Calculated properties

| Formula | Space group | System | Theory | Remark | Result |
|---|---|---|---|---|---|
| SrYSe2F | P4/nmm | (100) surface, 8.1 Å film | DFT-HSE06 | - | electron affinity 3.44 eV |
| double perovskite Ca2ScOsO6 | - | (010)-oriented surface, film thickness 11.2 Å | HISS | not the ground state | ionization potential 6.48 eV |
| Mo4S5Se2Te | - | Cl_Se (site 2 of 2) in a sheet, 1 in every 8 substituted | r2SCAN+rVV10 | - | calculated gap between filled and empty levels 0.538 eV |
| InGaAlAs3 | P3m1 | neutral V_As (next to 3 Al and 1 In), vs. pure elements, 24 atoms/cell | DFT (LDA) | - | formation energy 3.32 eV |
| CdIn2S2Se2 | C2 | Al_In (site 1 of 2), 1 in every 10 substituted | SG4 | doubtful: it includes the strain energy of another functional's geometry | substitution energy -0.97 eV |
| Mg2Ir3Zn6 | C2/m | - | r2SCAN+SOC | - | formation energy -0.26 eV per atom |
| Ni4Zn | I4/m | (110) surface, 11.8 Å film | DFT-r2SCAN | - | surface energy 2.63 J/m² |
| CeCu2Si2 | - | (100) film, slab thickness of about 8 Å | DFT-PBEsol | - | lattice constant a 4.032 Å; lattice constant b 9.702 Å; mean distance to the nearest neighbour 2.469 Å; height between the outermost atoms 6.174 Å |